With DFT (PBEsol), we obtain for the neutral Cd vacancy (site 5 of 5) in monoclinic Cd5S6Zn (Pm) (24-atom cell, from the pure elements) (remark: doubtful) a defect formation energy of 3.94 eV.

With PET-OMat-S (machine-learned potential), we obtain for a neutral Ca-on-Pt antisite defect (next to 6 Ca and 3 Ge) in trigonal CaGePt (P31m) (27-atom cell, from the pure elements) a defect formation energy of 2.95 eV.

Calculations on the neutral Cr vacancy (next to 8 Cr) in tetragonal Cr3V (P4/mmm) (32-atom cell, Cr-rich) with PET-OMat-S (machine-learned potential) yield a defect formation energy of 3.67 eV.

With r2SCAN meta-GGA, we obtain for a neutral Y-on-Sc antisite defect (site 2 of 2) in monoclinic Al2N6Sc3Y (C2/m) (36-atom cell, from the pure elements) a defect formation energy of 0.91 eV.